Relaxed structures from a DFT study of P on B's site at the As core of the 30° Shockley partial in BAs (F-43m)

They can include metastable forms and reference structures, such as a clean host or a free molecule. Learned potentials proposed many of the starting structures, and made any amorphous part.

The defect in the dipole's cell (As288B287P, charge -2), relaxed in r2SCAN:
576
Lattice="18.0959 -16.6167 0.8433 17.1672 16.6167 -0.6945 0 0 13.5337" pbc="T T T"
As 10.55 7.976 -0.294
B 12.528 8.647 -0.184
B 24.263 8.655 -0.2
As 12.549 10.727 -0.157
B 14.563 3.105 -0.067
As 14.52 5.18 -0.126
As 20.396 5.181 -0.093
B 16.478 5.866 -0.098
B 22.336 5.882 -0.134
As 16.465 7.94 -0.109
As 22.322 7.947 -0.141
B 18.422 8.629 -0.1
As 18.436 10.702 -0.075
B 14.527 11.401 -0.089
B 20.391 11.393 -0.089
As 18.504 2.413 -0.022
B 20.44 3.112 -0.047
As 14.576 13.474 -0.018
As 20.433 13.468 -0.033
B 16.551 14.167 0.009
As 10.886 -0.378 0.121
As 16.669 -0.357 0.096
B 12.789 0.342 0.107
B 18.595 0.34 0.069
As 14.828 -3.131 0.216
B 22.656 -2.403 0.22
B 10.933 -2.453 0.314
B 9.044 -5.222 0.437
As 9.015 -3.156 0.438
As 26.688 -3.011 0.415
As 7.098 -5.91 0.516
B 26.682 -5.121 0.458
B 5.22 -2.457 0.624
As 5.334 -0.364 0.741
B 28.709 -2.372 0.77
B 3.406 0.342 0.81
As 34.771 -0.356 0.973
B 32.856 0.35 1.02
As 3.555 2.431 0.988
B 5.547 3.121 1.049
As 5.593 5.201 1.13
As 28.854 -0.295 1.155
As 9.491 2.62 1.259
B 29.115 3.181 1.299
As 29.141 5.228 1.329
B 7.57 5.896 1.27
B 25.25 5.913 1.449
B 9.562 8.675 1.368
As 27.18 2.522 1.489
B 11.542 3.132 1.5
As 11.546 5.196 1.46
As 23.319 5.195 1.544
B 13.517 5.874 1.539
As 13.514 7.951 1.527
As 25.24 7.961 1.459
As 21.431 2.422 1.645
B 23.356 3.129 1.584
As 17.462 5.17 1.604
B 19.411 5.864 1.598
As 19.396 7.933 1.588
B 15.481 8.632 1.577
B 21.343 8.624 1.564
As 15.499 10.707 1.605
As 21.349 10.689 1.587
B 17.463 11.395 1.626
B 21.532 0.351 1.728
As 15.56 2.401 1.652
B 17.507 3.098 1.655
As 17.509 13.47 1.688
B 19.469 14.166 1.681
B 17.751 -13.477 1.842
As 13.75 -0.382 1.82
As 19.602 -0.35 1.762
As 25.397 -0.291 1.751
B 15.677 0.328 1.775
As 15.794 -14.177 1.855
As 17.8 -11.406 1.906
B 19.762 -10.713 1.917
As 19.781 -8.638 1.946
As 15.856 -5.886 1.946
B 17.801 -5.189 1.927
As 17.756 -3.119 1.88
B 13.845 -2.454 1.907
B 19.699 -2.422 1.871
B 13.918 -10.707 1.964
As 13.925 -8.647 1.987
B 15.871 -7.953 1.952
B 21.744 -7.945 1.981
As 21.739 -5.868 1.968
B 11.958 -5.236 2.011
B 23.699 -5.164 2.025
As 11.925 -3.177 1.991
As 23.667 -3.087 1.96
B 25.62 -2.353 2.016
P 9.924 0.464 2.046
As 25.685 -8.635 2.11
B 10.026 -7.981 2.084
As 10.016 -5.931 2.097
As 27.677 -5.845 2.195
B 6.126 -5.245 2.237
B 8.08 -2.53 2.192
B 27.167 0.57 2.173
As 6.145 -3.188 2.286
B 29.665 -5.189 2.368
As 29.708 -3.111 2.446
B 31.712 -2.441 2.525
As 2.403 -0.356 2.489
B 0.476 0.346 2.541
B 6.263 0.34 2.461
As 8.04 -0.56 2.728
As 31.903 -0.356 2.695
As 6.521 2.406 2.744
B 30.027 0.347 2.776
As 30.081 2.449 2.93
B 8.53 3.096 2.991
As 8.556 5.172 3.014
B 28.169 5.918 3.042
B 26.206 3.286 3.141
As 26.206 5.289 3.137
B 10.54 5.863 3.123
As 10.547 7.958 3.097
B 22.338 5.87 3.248
As 22.319 7.931 3.242
B 12.524 8.64 3.204
B 24.263 8.616 3.184
As 12.544 10.725 3.231
As 12.548 2.349 3.259
As 24.324 2.459 3.279
B 14.525 3.07 3.303
B 20.443 3.105 3.334
As 14.502 5.156 3.251
As 20.397 5.174 3.289
B 16.465 5.852 3.283
As 16.457 7.929 3.273
B 18.416 8.622 3.283
As 18.429 10.695 3.308
B 14.522 11.4 3.299
B 20.383 11.386 3.295
B 18.614 0.338 3.447
B 24.36 0.37 3.39
As 18.507 2.409 3.358
As 14.568 13.475 3.372
As 20.418 13.461 3.351
B 16.544 14.166 3.397
As 18.706 -14.18 3.519
B 20.682 -13.481 3.536
As 16.683 -0.36 3.474
As 22.477 -0.334 3.457
B 12.776 0.26 3.53
B 14.85 -13.47 3.575
As 14.883 -11.404 3.633
As 20.735 -11.406 3.606
B 16.833 -10.712 3.61
As 16.846 -8.643 3.638
B 18.799 -7.949 3.636
As 18.788 -5.878 3.627
B 14.877 -5.205 3.642
B 20.74 -5.184 3.642
As 14.835 -3.138 3.601
As 20.696 -3.112 3.588
B 16.768 -2.433 3.563
B 22.642 -2.403 3.607
B 22.71 -10.719 3.661
As 22.732 -8.635 3.688
B 12.952 -7.968 3.694
As 12.941 -5.913 3.697
As 11.006 -8.656 3.755
B 24.703 -7.938 3.777
As 24.71 -5.845 3.75
B 9.046 -5.304 3.831
B 26.688 -5.13 3.841
As 9.035 -3.274 3.846
As 26.702 -3.027 3.793
B 10.982 -2.646 3.758
As 10.955 -0.655 3.787
As 7.093 -5.95 3.902
B 5.199 -2.464 4.009
B 27.228 0.565 3.997
B 28.736 -2.39 4.132
As 5.267 -0.363 4.132
B 3.363 0.346 4.208
As 34.753 -0.357 4.377
As 28.985 -0.319 4.416
B 32.83 0.347 4.428
As 3.549 2.432 4.379
B 5.549 3.115 4.441
As 5.592 5.194 4.521
B 29.134 3.188 4.648
As 27.212 2.512 4.719
As 29.147 5.23 4.701
B 7.574 5.872 4.67
As 9.626 2.287 4.784
As 11.544 5.145 4.847
B 9.562 8.668 4.757
B 11.574 3.054 4.913
As 23.316 5.193 4.937
B 13.512 5.85 4.923
B 25.248 5.909 4.864
As 13.51 7.933 4.909
As 25.24 7.953 4.867
B 21.339 8.616 4.945
As 25.523 -0.277 5.01
As 15.559 2.396 5.027
As 21.426 2.421 5.036
B 17.506 3.097 5.032
B 23.35 3.129 4.975
As 17.461 5.168 4.984
B 19.409 5.86 4.978
As 19.392 7.928 4.97
B 15.477 8.622 4.959
As 15.496 10.698 4.987
As 21.341 10.679 4.969
B 17.459 11.388 5.009
B 21.513 0.35 5.136
As 17.503 13.463 5.071
B 19.46 14.161 5.065
As 15.786 -14.178 5.246
B 17.747 -13.478 5.231
As 13.795 -0.389 5.206
As 19.592 -0.351 5.164
B 15.706 0.324 5.159
As 17.798 -11.406 5.291
B 13.921 -10.706 5.344
B 19.761 -10.713 5.302
As 19.781 -8.637 5.33
B 15.872 -7.954 5.337
As 15.858 -5.889 5.332
B 17.801 -5.191 5.312
As 17.757 -3.121 5.266
As 23.679 -3.075 5.338
B 13.862 -2.469 5.301
B 19.697 -2.422 5.258
B 9.866 0.228 5.317
As 13.928 -8.65 5.374
B 21.745 -7.944 5.366
As 21.741 -5.864 5.352
B 11.979 -5.287 5.429
B 23.706 -5.158 5.407
As 11.962 -3.249 5.415
B 25.645 -2.341 5.38
As 25.688 -8.649 5.503
B 10.032 -8.009 5.476
As 10.033 -5.974 5.489
As 27.673 -5.848 5.583
B 6.116 -5.262 5.615
B 8.065 -2.6 5.574
As 6.124 -3.209 5.666
B 29.658 -5.186 5.758
As 29.694 -3.101 5.842
B 6.248 0.318 5.843
B 31.692 -2.435 5.916
As 8.065 -0.589 5.901
As 2.384 -0.36 5.877
B 0.477 0.347 5.924
As 31.805 -0.344 6.108
As 6.532 2.384 6.134
B 29.856 0.381 6.197
As 30.031 2.462 6.32
B 8.576 2.998 6.397
As 8.573 5.122 6.394
B 28.179 5.892 6.428
B 26.267 3.113 6.514
As 26.242 5.194 6.516
B 10.547 5.844 6.503
As 10.55 7.946 6.478
As 14.519 5.168 6.637
B 22.333 5.875 6.632
As 22.318 7.936 6.626
B 12.525 8.632 6.584
B 24.259 8.636 6.567
As 12.545 10.717 6.611
B 24.51 0.383 6.738
As 12.621 2.384 6.66
As 18.503 2.41 6.741
As 24.345 2.441 6.655
B 14.569 3.094 6.696
B 20.438 3.109 6.717
As 20.394 5.177 6.673
B 16.476 5.86 6.667
As 16.462 7.933 6.657
B 18.418 8.623 6.666
As 18.428 10.695 6.692
B 14.522 11.395 6.678
B 20.381 11.384 6.678
As 14.571 13.47 6.749
As 20.41 13.457 6.734
As 22.557 -0.334 6.818
B 18.604 0.338 6.837
B 16.544 14.164 6.776
As 18.708 -14.179 6.904
B 20.68 -13.477 6.923
As 16.685 -0.361 6.865
B 12.816 0.315 6.872
B 14.826 -13.477 6.964
As 14.874 -11.408 7.02
As 20.734 -11.404 6.991
B 16.828 -10.715 6.995
B 22.71 -10.721 7.047
As 16.844 -8.644 7.023
B 18.798 -7.949 7.02
As 18.789 -5.876 7.01
B 14.88 -5.212 7.032
B 20.743 -5.18 7.025
As 14.843 -3.142 6.991
As 20.703 -3.106 6.969
B 16.772 -2.434 6.951
B 22.654 -2.401 6.986
As 10.925 -0.412 6.981
As 11.008 -8.678 7.147
As 22.732 -8.636 7.072
B 12.957 -7.988 7.092
As 12.95 -5.938 7.099
As 24.708 -5.844 7.134
B 10.959 -2.505 7.071
B 24.703 -7.939 7.16
B 9.062 -5.317 7.196
B 26.682 -5.124 7.226
As 9.058 -3.293 7.202
As 26.687 -3.012 7.182
As 7.094 -5.937 7.282
B 5.187 -2.471 7.389
B 28.709 -2.373 7.537
As 5.233 -0.366 7.509
B 3.339 0.348 7.587
As 34.758 -0.358 7.741
B 32.848 0.349 7.787
As 3.546 2.432 7.762
B 5.556 3.106 7.827
As 28.854 -0.295 7.923
As 5.594 5.188 7.902
B 7.582 5.853 8.043
B 29.115 3.179 8.069
As 29.141 5.226 8.102
B 9.564 8.665 8.134
As 9.644 2.347 8.218
As 11.558 5.164 8.235
B 25.251 5.91 8.217
As 25.243 7.957 8.228
As 27.18 2.522 8.258
B 11.603 3.082 8.303
As 23.32 5.194 8.311
B 13.524 5.862 8.308
As 13.514 7.942 8.294
B 15.481 8.628 8.343
B 21.343 8.623 8.329
As 15.575 2.407 8.419
As 21.431 2.422 8.411
B 17.517 3.103 8.421
B 23.356 3.129 8.351
As 17.467 5.173 8.37
B 19.414 5.865 8.364
As 19.397 7.933 8.355
As 15.496 10.704 8.371
As 21.347 10.686 8.352
B 17.46 11.393 8.394
As 19.606 -0.349 8.532
As 25.397 -0.29 8.518
B 15.701 0.335 8.541
B 21.534 0.352 8.496
As 17.502 13.467 8.456
B 19.459 14.164 8.45
As 15.79 -14.178 8.623
B 17.746 -13.477 8.61
B 19.702 -2.421 8.641
As 8.083 -0.577 8.603
As 13.783 -0.368 8.582
B 9.904 0.3 8.62
As 17.797 -11.406 8.673
B 13.919 -10.713 8.738
B 19.758 -10.711 8.684
As 19.779 -8.637 8.713
B 15.872 -7.955 8.725
B 21.741 -7.943 8.747
As 15.86 -5.888 8.72
As 21.737 -5.865 8.734
B 17.804 -5.19 8.698
As 17.761 -3.119 8.652
As 23.665 -3.083 8.725
B 13.855 -2.445 8.673
As 13.929 -8.657 8.766
B 11.961 -5.231 8.786
B 23.697 -5.158 8.788
As 11.931 -3.16 8.757
B 25.619 -2.351 8.782
As 25.692 -8.657 8.876
B 10.034 -7.999 8.856
As 10.031 -5.958 8.87
B 8.084 -2.588 8.889
B 27.167 0.571 8.942
As 27.677 -5.851 8.96
B 6.123 -5.25 8.998
As 6.136 -3.194 9.04
B 29.664 -5.192 9.134
As 29.707 -3.113 9.213
B 6.312 0.31 9.188
B 31.711 -2.442 9.292
As 2.375 -0.358 9.265
B 0.457 0.346 9.311
As 31.901 -0.358 9.465
B 30.026 0.346 9.546
As 6.551 2.382 9.515
As 30.081 2.447 9.699
B 8.577 3.038 9.806
As 8.569 5.153 9.781
B 28.169 5.921 9.816
B 26.207 3.288 9.91
As 26.207 5.292 9.907
B 10.549 5.861 9.887
As 10.55 7.959 9.862
B 24.269 8.63 9.949
As 24.324 2.461 10.047
As 14.523 5.177 10.023
B 22.342 5.876 10.015
As 16.466 7.939 10.04
As 22.324 7.939 10.009
B 12.527 8.641 9.97
B 18.422 8.628 10.05
As 12.545 10.725 9.997
As 12.623 2.403 10.052
As 18.512 2.414 10.127
B 14.573 3.104 10.083
B 20.448 3.109 10.102
As 20.401 5.179 10.056
B 16.48 5.866 10.051
As 18.434 10.7 10.075
B 14.523 11.4 10.066
B 20.387 11.392 10.06
As 14.569 13.475 10.14
As 20.425 13.465 10.113
As 16.688 -0.353 10.244
As 22.477 -0.332 10.226
B 12.784 0.33 10.245
B 18.619 0.342 10.218
B 24.361 0.372 10.158
B 16.545 14.166 10.167
As 18.7 -14.179 10.286
B 14.849 -13.473 10.346
B 20.674 -13.477 10.304
B 16.769 -2.426 10.332
As 10.871 -0.369 10.339
As 14.884 -11.408 10.404
As 20.731 -11.404 10.371
B 16.833 -10.713 10.379
B 22.706 -10.717 10.423
As 16.848 -8.644 10.407
As 22.73 -8.632 10.449
B 18.799 -7.949 10.404
As 18.789 -5.877 10.396
B 14.875 -5.196 10.411
B 20.741 -5.182 10.409
As 14.833 -3.126 10.37
As 20.697 -3.111 10.356
B 10.94 -2.458 10.442
B 22.642 -2.401 10.374
As 11.006 -8.651 10.533
B 12.95 -7.958 10.467
B 24.7 -7.925 10.527
As 12.936 -5.896 10.468
As 24.708 -5.837 10.506
B 9.057 -5.27 10.568
B 26.687 -5.126 10.602
As 9.04 -3.226 10.571
As 26.702 -3.024 10.557
As 7.102 -5.93 10.663
B 5.206 -2.458 10.769
B 27.228 0.565 10.766
B 28.736 -2.389 10.898
As 5.294 -0.359 10.886
B 3.375 0.346 10.951
As 3.548 2.432 11.135
As 34.753 -0.357 11.15
As 28.985 -0.319 11.184
B 32.83 0.346 11.2
B 5.547 3.112 11.197
As 5.591 5.202 11.274
B 29.134 3.189 11.417
B 7.561 5.925 11.398
As 27.212 2.513 11.487
As 29.147 5.232 11.472
B 9.56 8.684 11.514
As 9.62 2.397 11.596
As 11.557 5.182 11.619
B 25.25 5.92 11.631
As 25.241 7.969 11.635
B 11.591 3.103 11.685
B 23.352 3.133 11.743
As 23.318 5.2 11.704
B 13.525 5.87 11.692
B 19.416 5.868 11.747
As 13.517 7.948 11.677
As 19.399 7.937 11.737
B 15.484 8.631 11.727
B 21.346 8.629 11.712
As 21.353 10.694 11.734
As 25.524 -0.277 11.778
As 15.573 2.413 11.804
As 21.428 2.424 11.805
B 17.517 3.105 11.804
As 17.469 5.176 11.754
As 15.502 10.705 11.754
B 17.466 11.394 11.776
As 17.514 13.467 11.838
B 19.475 14.166 11.832
As 8.049 -0.527 11.905
As 19.592 -0.348 11.934
B 15.694 0.341 11.919
B 21.514 0.352 11.905
As 15.787 -14.18 12.015
B 17.746 -13.479 11.999
As 17.756 -3.118 12.034
B 19.697 -2.42 12.026
As 13.77 -0.357 11.956
B 9.852 0.34 12
As 17.798 -11.407 12.059
B 13.921 -10.704 12.112
B 19.76 -10.712 12.069
As 13.927 -8.645 12.14
As 19.782 -8.637 12.097
B 15.871 -7.951 12.104
B 21.745 -7.942 12.13
As 15.857 -5.884 12.099
As 21.742 -5.863 12.117
B 17.801 -5.188 12.08
As 11.916 -3.136 12.136
As 23.68 -3.074 12.104
B 13.845 -2.433 12.056
B 25.645 -2.34 12.146
As 25.68 -8.616 12.242
B 10.026 -7.971 12.245
B 11.951 -5.209 12.168
B 23.706 -5.156 12.169
As 10.016 -5.916 12.256
As 27.674 -5.838 12.344
B 8.079 -2.515 12.275
B 6.129 -5.235 12.379
As 6.15 -3.178 12.42
B 29.659 -5.181 12.523
As 29.696 -3.099 12.608
As 2.416 -0.356 12.641
B 6.348 0.331 12.607
B 31.694 -2.433 12.684
B 0.498 0.346 12.691
As 31.807 -0.343 12.878
As 6.529 2.416 12.884
B 29.857 0.381 12.965
As 30.033 2.461 13.087
B 8.496 3.201 13.084
As 8.54 5.246 13.112
B 28.176 5.904 13.192
B 26.268 3.117 13.281
As 26.242 5.199 13.281
B 10.541 5.893 13.259
As 12.605 2.414 13.431
As 24.346 2.442 13.422
B 24.511 0.383 13.505
As 22.558 -0.334 13.586
As 18.713 -14.18 13.668
B 14.827 -13.477 13.731
B 20.684 -13.479 13.685
As 20.703 -3.107 13.736
B 16.762 -2.43 13.713
As 14.875 -11.407 13.785
As 20.736 -11.405 13.755
B 16.829 -10.714 13.762
B 22.709 -10.717 13.806
As 16.846 -8.643 13.788
As 22.732 -8.633 13.834
B 12.947 -7.965 13.843
B 18.8 -7.949 13.786
As 12.933 -5.904 13.842
As 18.79 -5.876 13.777
B 14.872 -5.2 13.79
B 20.744 -5.181 13.791
As 11.002 -8.659 13.909
B 24.701 -7.929 13.918
As 24.707 -5.838 13.897
